r²SCAN gives Pt2Ru (space group I4/mmm, no. 139) a Ru 4d partial density of states at the Fermi level per eV per Ru atom of 1.79 and a Pt 5d partial density of states at the Fermi level per eV per Pt atom of 0.90.
r²SCAN predicts that KTlSc2S4 (space group P-6m2) has an energy separation between the two highest valence bands of 0.34 eV.
r²SCAN predicts that FeLa4OS6 (space group Cm, no. 8) has a stiffness coefficient c44 of 15.6 GPa, a stiffness coefficient c55 of 19.9 GPa, a stiffness coefficient c66 of 24.4 GPa, a stiffness coefficient c15 of -0.5 GPa, a stiffness coefficient c25 of -0.9 GPa and a stiffness coefficient c35 of 0.8 GPa.
r²SCAN gives Pd4InGa3 (space group R3) a stiffness coefficient c15 of -4.8 GPa.